Computed values

a Ge dangling bond (backed by two Ge and one O) near the interface of SiO2 on Ge(001), 0.6 Å into the Ge from interface 1, total charge 0, reaction: Ge• + HCl → Ge-Cl + H / r²SCAN (remark: one path at one site in one model; a route with other bond changes is lower; the released atom ends up bonded, not free; an end point may not be fully relaxed; may include a change elsewhere in the stack; more than one step, with one saddle converged; not checked against measurements) / energy of the transition state relative to the neutral dangling bond alone and HCl in the gas: 1.71 eV
bare MgO(100), F atom (bonded to B, and to Mg of the surface; one of 2 alike) of intact adsorbed BF3, coverage 0.71 per nm² / r2SCAN ΔSCF on r2SCAN+rVV10 geometries (remark: its lab check passed, but had no case like this) / core-level F 1s binding energy (from the vacuum level of the adsorbate-free surface, calibrated to one measured line): 691.01 eV
regular Si-Si bond + N, near the SiO₂/Si₀.₇₅Ge₀.₂₅(001) interface (Si₀.₇₅Ge₀.₂₅ strained to Si), 1.6 Å into the Si0.75Ge0.25 from interface 1 / HSE06 (remark: one site in one model; its rebonding leaves an atom further out short of a bond; not checked against measurements) / binding energy (positive if bound) relative to a free N atom (charge 0 before and after): 5.85 eV / binding energy (positive if bound) relative to a free N atom (Fermi level at the CBM of Si0.75Ge0.25): 6.31 eV
Ti at the Σ17 symmetric tilt GB in fcc Cu with boundary plane (410) and tilt axis [001], 1.26 solute atoms per nm² / RPBE (remark: the same calculation in r2SCAN missed its lab check) / segregation energy from its most stable site in bulk Cu (negative if bound) (most stable site): -0.64 eV
clean (111) face of In₂O₃ in the bixbyite structure, etch step *OH + *OH → *O + H2O(g) (H2O forming from OH and a neighbouring OH; once the site has reacted with 2 HCl), 1.78 nm² cell / rev-vdW-DF2//r2SCAN+rVV10 (remark: not checked against measurements; other bonds change too; the initial surface may have a lower form) / reaction energy (to the separated products, at the best site found): 1.94 eV
the reaction CH3OH* → CH2OH* + H* on Ru(0001) precovered with 1.9 (MeCp) per nm², 1.59 nm² cell / harmonic transition-state theory on rev-vdW-DF2 (remark: this method missed its lab check on clean surfaces' barriers; any barrier to entering the layer is left out) / log10 of the reaction probability per collision from the gas (300 °C, if the layer doesn't block it): -3.7
ordered Hf₀.₅Zr₀.₅O₂ [#7], pair made of a H interstitial and W substituting for Hf, net spin 0 μB at charge +3 and 1 μB at charge +2 / r²SCAN (remark: the pair isn't bound at some charges; such barriers missed their lab check, and real ones can be far lower) / Marcus capture barrier (electron capture at charge +3): 0.48 eV
monoclinic HfO₂ [#14], pair made of Ta substituting for Hf and N substituting for O, on the O site with 4 Hf neighbours at a mean 2.20 Å, net spin 0 μB at charge 0 and 1 μB at charge -1 / HISS (remark: such values missed their lab check) / relaxation energy (charge 0, from the geometry of charge -1): 0.96 eV / Huang Rhys factor (charge 0, from the geometry of charge -1): 16 / effective phonon energy (charge 0, along the 0/-1 configuration coordinate): 53 meV / relaxation energy (charge -1, from the geometry of charge 0): 0.92 eV / Huang Rhys factor (charge -1, from the geometry of charge 0): 16 / effective phonon energy (charge -1, along the 0/-1 configuration coordinate): 50 meV
the aqueous cleavage of the Mo-N bond of MoO2(OH)-NHMoO2OH (a cluster model of the oxidised surface of a nitride of Mo) by HF with H3O⁺, 3 further explicit waters, etchant at 1 mol/L, its parts already together, a path on which the metal first binds the new group / LC-ωPBE-D3(BJ)/SMD//B3LYP-D4 (remark: this method missed its lab check; the metal has fewer neighbors than in many solids, so may react far more easily than its film; the metal may hold too few waters; ωB97M-V's barriers on metals are below measured ones; forms with a further bridge, which can be much lower, were left out) / Gibbs energy barrier at 25 °C (largest rise from the reactants or any minimum reached first): 38.3 kJ/mol / log10 of the Eyring rate per bond in s⁻¹ (25 °C, 1 mol/L of preassociated etchant): 6.1
Ru(PF₃)₄ + HCl → RuHCl(PF₃)₄ (gas phase, oxidative addition) / PW6B95-D3(BJ)//ωB97X-D3(BJ) (remark: the same calculation in ωB97M-V missed its lab check on activation energies) / activation enthalpy at 298 K (from separated reactants, singlet path): -37.3 kJ/mol
gaseous ClO2, name: chlorine dioxide / binary-encounter-Bethe (BEB) theory on Hartree-Fock orbitals with an ωB97M-V threshold (remark: this method missed its lab check; its ionization threshold is unsure) / peak total electron-impact ionization cross section: 5.11 Å²
Zn3 supported on trimethylsilylated α-cristobalite SiO₂(101) with OSiMe3 and OH surface densities of 2.4 and 2.4 nm⁻², respectively, lowest form found, unreacted with the surface / rev-vdW-DF2 (remark: the same calculation in r2SCAN+rVV10 missed its lab check; an atom lies within the surface) / energy per atom relative to the bulk metal: 0.91 eV / binding energy per atom against free atoms (positive if bound): 0.19 eV
rutile TiO2 [P42/mnm], Pt on Ti's site, charge -2, atom: Pt with 6 O at 2.02 to 2.05 Å, part of the defect / r²SCAN (remark: the ground state's spin is unsure) / Bader charge of Pt (ground state): 1.44 e
Si₂CN₄ [#41], Zr substituting for C / HSE06 (remark: this charge state isn't settled) / distance from the Zr atom to its nearest neighbour, N (charge +2): 1.82 Å / displacement of the Zr atom from the lattice site (charge +2): 1.91 Å / distance from the Zr atom to its nearest neighbour, N (charge +1): 1.89 Å / displacement of the Zr atom from the lattice site (charge +1): 1.59 Å / distance from the Zr atom to its nearest neighbour, N (charge 0): 1.86 Å / displacement of the Zr atom from the lattice site (charge 0): 1.48 Å
the gas-phase dissociation MoF2Cl4 → MoFCl4 + F / CCSD(T)//ωB97X-D3(BJ) (remark: not checked against measurements; some of this molecule's thresholds have a large triples correction) / bond dissociation energy at 0 K: 2.91 eV
ScAl [Pm-3m], Re migration by the vacancy mechanism, on Al's site, paired with a vacancy of Al / r²SCAN (remark: this method missed its lab check) / activation energy of diffusion at a fixed vacancy concentration: 3.12 eV